Crystal & Symmetry & Case & Method & Substitution energy [eV] \\
\hline
GeSi4 & I41/amd & tin-on-germanium substitution, 1 of 10 replaced & SevenNet-l3i5 (machine-learned potential) & 0.7 \\
copper zinc tin sulphide (Cu2ZnSnS4) & I-4 & scandium-on-zinc substitution, 1 of 4 replaced & MACE-MPA-0 (machine-learned potential) & -2.0 \\